Computed values

Compound  Method  Interfacial energy [J/m^2]
TiRu/Si(100) Schottky junction  DFT (r2SCAN)  0.98